Simulation summary

Within TM, a (001)-oriented surface of V2Ti2ZrN5 (#139) (10.6 Å film) (remark: doubtful: it includes the strain energy of another functional's geometry) is found to have a surface formation energy of 1.47 J/m².
A (100)-oriented surface of NiBaGe (#62) (5.9 Å film) was studied in r2SCAN meta-GGA, where its surface formation energy equals 0.62 J/m².